Calculated properties

formula; symmetry; method; result; experiment
α-molybdenum trichloride; -; r²SCAN linear response, Monte Carlo; Néel point calculated by the linear-response method 119 K; -
double perovskite La2ZnPtO6; -; r2SCAN meta-GGA; "density ρ 8.34 g/cc; E_hull (compound itself excluded from the hull) -35 meV/atom; cohesive energy 5.66 eV per atom"; -
magnesium tungstate (MgWO4); Imm2, orthorhombic; DFT (PBE); computed minimum direct band gap 5.12 eV; MgWO4 (wolframite, P2/c): band gap 4.06 eV (direct, optical absorption)
KAgS; Pnma; DFT (PBE); "density ρ 2.99 g/cc; E_hull (compound itself excluded from the hull) -75 meV/atom; cohesive energy 2.88 eV per atom"; -
RbPt2S3; R-3m, rhombohedral; r2SCAN meta-GGA; volume 24.5 Å3/atom; -
potassium orthovanadate (K3VO4); P21/m, monoclinic; r2SCAN meta-GGA; formation energy from the elements -2.37 eV per atom; -
TlCoCl3; P63/mmc; r²SCAN+U; "current spin polarization along the optimal direction 0.0 %; max. AM spin splitting 0.00 eV; mean altermagnetic band splitting 0.000 eV; energy of the lowest non-altermagnetic order relative to the lowest altermagnetic order -0.5 meV per magnetic atom"; -
KAgCuF6; C2/c, monoclinic; r2SCAN meta-GGA; "density ρ 4.07 g/cc; cohesive energy 3.34 eV per atom"; -
Co; P63/mmc; r2SCAN meta-GGA; formation energy from the elements 0.01 eV per atom; Co (β, fcc, Fm-3m): formation enthalpy 0.11 kcal/mol, or 0.00477 eV/atom (298 K, relative to hexagonal α-Co)
Ta9W2B8; Immm, orthorhombic; DFT (PBE); volume 12.2 Å3/atom; -
Cs2HgNi2S4; Fmmm; r2SCAN meta-GGA; magnetization M 0.00 μ_B/atom; -
Cs2GeBr6; Fm-3m; DFT (PBE); magnetization M 0.00 μ_B/atom; -
MgH2P2O5; P-4; DFT (PBE); formation energy from the elements -1.83 eV per atom; -
Gd6S11; P2; DFT (PBE); "maximum on-site magnetic moment 6.89 Bohr magnetons; volume magnetization μ_0M 0.00 T; energy of the lowest non-ferromagnetic order relative to the ferromagnetic state -4 meV per magnetic atom"; -
lithium hexafluorotantalate (LiTaF6); R-3, rhombohedral; r²SCAN+rVV10; "elastic shear modulus 24 GPa; elastic modulus 53 GPa"; -
ordered MgTe0.5Se0.5; P-6m2, hexagonal; r2SCAN meta-GGA; magnetization M 0.00 μ_B/atom; -